DFT results

Si0.5Ge0.5(100), with OH on each dimer's Si and H on its Ge, on alternate sides of the row versus methylated amorphous SiO2 (a model of SiOCH), with 2.8 Si-CH3 and 1.4 OH per nm², initial uptake of bis(ethylcyclopentadienyl)ruthenium with no inhibitor, precursor at 10 Pa
functional: transition-state theory on HSE06-D3(BJ)//r2SCAN+rVV10 (no better than guessing on published processes)
remark: r2SCAN+rVV10 missed its lab check on sticking probabilities; first steps on ideal surfaces, not a film's selectivity; one patch of a glass that a learned potential made; the slab may have a lower form; this approach missed its lab check on selectivity; uptake on SiOCH may be too high; uptake on hydroxylated SiGe may be too high
log10 of the uptake rate on hydroxylated SiGe over that on SiOCH (250 °C): 1.4
log10 of the uptake rate on hydroxylated SiGe over that on SiOCH (350 °C): 0.5